Simulation summary

[r²SCAN+rVV10] cubic BAs(110) grown on cubic Si(110), fit 2: separation work = 2.28 J/m², minimum interfacial distance = 2.00 angstrom, potential step due to the interface dipole = 0.467 eV
[r²SCAN+rVV10] hexagonal GaS(0001) grown on t-HfO2(101): separation work = 0.486 J/m², minimum interfacial distance = 3.07 angstrom, potential step due to the interface dipole = -0.681 eV
[r²SCAN+rVV10 with HSE06 band edges] fcc Cu(111)/cubic BAs(111)B interface (remark: this method failed a lab check: a barrier's change between two metals on one substrate): electron injection barrier = 1.64 eV, hole injection barrier = 0.117 eV
[r²SCAN with HSE06 band edges] Gd on a CdSe(0001) substrate (remark: this method failed a lab check: a barrier's change between two contacts on one III–V crystal; this method failed a lab check: a barrier's change between two nitrides or other such compounds on Si or Ge; 4f levels left out): electron injection barrier = -0.0674 eV, hole injection barrier = 1.48 eV
[r²SCAN+rVV10 with HSE06 band edges] cubic AuZn(100)/hexagonal AlN(10-10) interface, fit 2 (remark: this method failed a lab check: a barrier's change between two metals on one substrate): electron injection barrier = 3.04 eV, hole injection barrier = 2.60 eV
[r²SCAN+rVV10] hexagonal Ti(10-11) grown on tetragonal MgSiAs2(100): minimum interfacial distance = 2.37 angstrom, potential step due to the interface dipole = 0.341 eV
[a dielectric-dependent hybrid + spin-orbit coupling] interface of β-(InxGa1−x)2O3 (x = 0.125) with β-Al1.25In0.5Ga0.25O3 on a (−201) β-Al0.25In0.5Ga1.25O3 substrate (remark: this method failed a lab check: barrier for holes): valence band offset (first layer relative to the second layer) = 0.170 eV
[r²SCAN+rVV10] 3C-Ag(111) grown on trigonal Sm2O2S(01-11), fit 2: minimum interfacial distance = 2.33 angstrom, potential step due to the interface dipole = 1.10 eV
[r²SCAN+rVV10] orthorhombic SrSn(001) grown on rhombohedral BaGeF6(11-20) (remark: this method failed a lab check: work of separation): separation work = 0.403 J/m²
[r²SCAN+rVV10] Pm-3m YbHg(111) on P63/mmc Na3Sb(0001) (remark: this method failed a lab check: work of separation): separation work = 1.04 J/m²
[r²SCAN+rVV10] orthorhombic PtF4(010) grown on triclinic HfZrO4(110) [baddeleyite (110)]: separation work = 0.616 J/m², minimum interfacial distance = 2.20 angstrom, potential step due to the interface dipole = 3.19 eV
[HSE06 + spin-orbit coupling] interface of CdS0.375Se0.5625Te0.0625 with ZnxCd1−xTe (x = 0.5) on a (001) ZnTe substrate: conduction band offset (second layer relative to the first layer) = 0.984 eV, valence band offset (first layer relative to the second layer) = -0.873 eV, calculated Eg(first layer) = 1.43 eV, calculated Eg(second layer) = 1.54 eV